{"compound": "a-SiO2 with a surface fluorine concentration of 4.1 at./nm²", "system": "etch step (*O)2SiF2 + ClF3(g) → (*O)SiF3 + *OClF2 (ClF3 breaking the Si-O back bond), cleavage of the 1.61 Å bond of the Si initially coordinated by F at 1.56 and 1.58 Å and O at 1.60 and 1.61 Å, cell area 1.45 nm²", "method": "transition-state theory on HSE06-D3(BJ)//r2SCAN+rVV10", "remark": "r2SCAN+rVV10 missed its lab check on barriers; a lower path may exist; one patch of a glass that a learned potential made; one site of one small amorphous model; the surface is metastable, as it has a lower form", "log10 of the rate of crossing the barrier in s⁻¹ (from the gas at 1 Torr, per free site, 25 °C)": -11.1, "log10 of the rate of crossing the barrier in s⁻¹ (from the gas at 1 Torr, per free site, 250 °C)": -6.1, "log10 of the rate of crossing the barrier in s⁻¹ (from the gas at 1 Torr, per free site, 600 °C)": -3.2, "log10 of the rate constant of crossing the barrier in s⁻¹ (from the adsorbed state, 25 °C)": -5.1, "log10 of the rate constant of crossing the barrier in s⁻¹ (from the adsorbed state, 250 °C)": 2.1, "log10 of the rate constant of crossing the barrier in s⁻¹ (from the adsorbed state, 600 °C)": 6.0}